MgAu3 (P63/mmc) by r²SCAN -> electric field gradient V_zz at Au -6.37 ×10²¹ V/m², (V_xx − V_yy)/V_zz at the Au site 0.86
La4IrZn3 (P4/mmm) by r²SCAN -> formation energy from the elements -0.4 eV per atom
Sc5CoPt4 (P4/mmm) by r2SCAN + SOC -> orbital magnetic moment of cobalt with spins along [110] 0.055 μ_B
Na2CaIrCl8 (P2/m) by r2SCAN+rVV10 -> Ir-site μ_spin magnitude (incl. SOC) 0.05 μ_B